Simulation summary

When a neutral Al vacancy (V_Al) (site 5 of 5) in trigonal Al5BN3As3 (P3m1, No. 156) (48-site supercell) is calculated with DFT (r2SCAN), the maximum host-atom displacement is 0.335 Å.
When neutral interstitial Ga (Ga_i) in hexagonal BaZnGa (P-6m2, No. 187) (24-site supercell) is calculated with DFT (r2SCAN), the maximum host-atom displacement is 1.762 Å.
When a neutral O vacancy (V_O) (next to 1 Ir) in orthorhombic IrIn2O6 (Pnnm, No. 58) (36-site supercell) is calculated with DFT (r2SCAN), the maximum host-atom displacement is 0.253 Å.
We ran DFT (r2SCAN) on neutral interstitial O (O_i) in tetragonal LaPdIn4Ga2 (P4/mmm, No. 123) (32-site supercell) and found that its maximum host-atom displacement is 0.354 Å.
When neutral interstitial Sc (Sc_i) in monoclinic Y3Sc5N8 (C2/m, No. 12) (32-site supercell) is calculated with DFT (r2SCAN) (remark: doubtful: the result may have an error that comes from the set-up or the analysis), the maximum host-atom displacement is 1.819 Å.
We ran hybrid DFT (HSE06) on a neutral O vacancy (Vac_O) (site 2 of 4) in monoclinic HfVSi2O7 (C2, No. 5) (33-site supercell) and found that its maximum host-atom displacement is 0.238 Å.
We ran DFT (r2SCAN) on neutral interstitial Cu (Cu_i) in trigonal In2Al4P5Sb (P3m1, No. 156) (36-site supercell) and found that its maximum host-atom displacement is 0.153 Å.
When a neutral Fe vacancy (next to 4 Co and 10 Fe) in Fe9Co2Pt (P4/mmm) (24-atom cell) is calculated with DFT (r2SCAN), the maximum host-atom displacement is 0.098 Å.
When neutral interstitial C (C_i) in trigonal Mg3Y3IrZn2 (P31m, No. 157) (27-site supercell) is calculated with DFT (r2SCAN), the maximum host-atom displacement is 0.131 Å.
We ran DFT (r2SCAN) on neutral interstitial H (H_i) in orthorhombic Fe2Pt3Ni3 (Pmmm, No. 47) (32-site supercell) and found that its maximum host-atom displacement is 0.098 Å.
When neutral interstitial H (H_i) in rhombohedral Na2SrPbCl6 (R3, No. 146) (40-site supercell) is calculated with DFT (r2SCAN), the maximum host-atom displacement is 0.933 Å.
We ran DFT (r2SCAN) on neutral interstitial Sn (Sn_i) in hexagonal BaCuSn (P-6m2, No. 187) (24-site supercell) and found that its maximum host-atom displacement is 3.220 Å.
We ran DFT (r2SCAN) on neutral interstitial He (He_i) in tetragonal Ta3Nb2Au (P4/mmm, No. 123) (24-site supercell) and found that its maximum host-atom displacement is 0.320 Å.
We ran DFT (r2SCAN) on neutral interstitial H (H_i) in tetragonal ordered Hf0.6Ti0.4N (I4/mmm, No. 139) (50-site supercell) and found that its maximum host-atom displacement is 0.157 Å.
When neutral interstitial Ir (Ir_i) in trigonal Sc3Ir2Ga3 (P31m, No. 157) (24-site supercell) is calculated with DFT (r2SCAN), the maximum host-atom displacement is 0.310 Å.
When a neutral Fe vacancy in Y2Fe2CSi2 (C2/m) (28-atom cell) is calculated with DFT (r2SCAN), the maximum host-atom displacement is 0.264 Å.